When a neutral Fe-on-Zr antisite in ZrFe4P2 (P42/mnm) (28-atom cell, from the pure elements) is calculated with optB88-vdW (remark: doubtful: it includes the strain energy of another functional's geometry), the formation energy is 3.68 eV. When BaPtZn3 (Cmc21, No. 36) is calculated with N12 (remark: doubtful: it includes the strain energy of another functional's geometry), the formation energy is -0.29 eV/atom. When neutral H at an interstitial site (H_i) in Pd8Rh (I4/mmm, No. 139) (27-atom cell, Rh-rich) is calculated with PET-MAD-S 1.6 (machine-learned potential), the formation energy is 0.13 eV. When a Bi atom occupying a Hf lattice site (Bi_Hf) in barium hafnium sulfide (Cmmm, No. 65) (1 in 6) is calculated with rMS-RPBEl, the net spin moment of the cell is 0.999 μB and the largest spin moment on one atom is 0.124 μB.